First-principles data

Formula & Symmetry & Case & Method & Surface energy γ [J m-2] \\
\hline
AlY$_8$(110) slab & I4/mmm, tetragonal & 14.8 Å thick film & PET-OMAD-S (machine-learned potential) & 0.88 \\
LaRhPdSbAs & P4/nmm & (100) surface, 4.5 Å film & DFT (r2SCAN) & 0.93 \\